DFT results

Zn₂CoWO₆ [R3, rhombohedral] by r2SCAN+U -> vibrational free energy (50 K) 63 meV/atom, vibrational free energy (100 K) 61 meV/atom, vibrational free energy (200 K) 50 meV/atom, vibrational free energy (298 K) 32 meV/atom, vibrational free energy (600 K) -61 meV/atom, vibrational free energy (1000 K) -240 meV/atom
Ba₂RuO₂Se₂ [C2/m, monoclinic] by r2SCAN and HSE06 -> static dielectric constant 17
Cu3Si [Cmmm] by r²SCAN -> highest phonon energy 39 meV
β-SbO2 [C2/c], holes by r2SCAN + SOC -> Seebeck coefficient at 900 K (doping 1e+18 per cm³) 779 μV/K, Seebeck coefficient at 900 K (doping 1e+19 per cm³) 580 μV/K, Seebeck coefficient at 900 K (doping 1e+20 per cm³) 383 μV/K, Seebeck coefficient at 900 K (doping 1e+21 per cm³) 191 μV/K
NaTbS2 [R-3m] by r²SCAN -> static dielectric constant 13
Nd2CoPtO6 [P21/c], at 600 K by r2SCAN+U -> frequency below which heat is carried (50%) 59 cm-1, frequency below which heat is carried (90%) 160 cm-1
Al₂SbAs [I-42d, tetragonal] by r²SCAN -> band edge's slope at 300 K (conduction edge at a fixed lattice) -0.17 meV/K, band edge's zero point shift (conduction edge at a fixed lattice) -32 meV, band edge's shift at 300 K (conduction edge at a fixed lattice) -66 meV
Cu₂CdGeTe₂S₂ [Fmm2, orthorhombic] by HSE06 + SOC -> undoped Seebeck coefficient (a, 600 K) 24 μV/K, undoped Seebeck coefficient (a, 900 K) 33 μV/K, undoped Seebeck coefficient (b, 600 K) -639 μV/K, undoped Seebeck coefficient (b, 900 K) -460 μV/K, undoped Seebeck coefficient (c, 600 K) -460 μV/K, undoped Seebeck coefficient (c, 900 K) -348 μV/K
(CH₆N₃)(BF₄) [R3m, rhombohedral] by r2SCAN+rVV10 -> mean on site force constant (C) 1002 N/m, mean on site force constant (H) 276 N/m, mean on site force constant (B) 596 N/m, mean on site force constant (N) 905 N/m, mean on site force constant (F) 220 N/m
Sc₆SiS₅ [C2/m, monoclinic] by r²SCAN -> superconducting gap 0.053 meV, London penetration depth 50 nm, coherence length 1600 nm, Sommerfeld coefficient with phonon enhancement 18 mJ/(K² mol of formula units), states of both spins at Fermi level 0.45 per eV per atom, plasma energy 4.6 eV
MgZn₃S₄ [P-43m, cubic] by r²SCAN -> band gap's slope at 300 K (by vibrations at a fixed lattice) -0.49 meV/K, band gap's zero point shift (by vibrations at a fixed lattice) -126 meV, band gap's shift at 300 K (by vibrations at a fixed lattice) -222 meV
SrPtIrO₆ [P312, trigonal] by r²SCAN -> rms displacement at 298 K (O, c) 0.106 Å, rms displacement at 298 K (O, perpendicular to c) 0.088 Å
ScGa7N8 [Cm] by r²SCAN -> vibrational free energy (50 K) 77 meV/atom, vibrational free energy (100 K) 76 meV/atom, vibrational free energy (200 K) 69 meV/atom, vibrational free energy (298 K) 55 meV/atom, vibrational free energy (600 K) -20 meV/atom, vibrational free energy (1000 K) -174 meV/atom
åkermanite-type Sr₂CoSi₂O₇ by r2SCAN+U -> formation energy -3.0 eV per atom
KAlF₄ [P4/mmm, tetragonal], valence-band holes by r2SCAN + SOC (remark: The holes are so heavy that they may hop rather than move in bands, which the calculation assumes) -> highest power factor over relaxation time (300 K) 22 ×10¹⁰ W/(m K² s), highest power factor over relaxation time (600 K) 32 ×10¹⁰ W/(m K² s), highest power factor over relaxation time (900 K) 34 ×10¹⁰ W/(m K² s)
Cd₃TeSe₂ [Fdd2, orthorhombic] by r2SCAN+rVV10 (remark: without LO-TO splitting) -> highest zone-center phonon frequency 196 cm⁻¹